Computed values

tetragonal TiVC in No. 129, cell parameters taken from TiVN
functional: LDA
density of states within about 0.2 eV of the Fermi energy: 0.785 states/eV per atom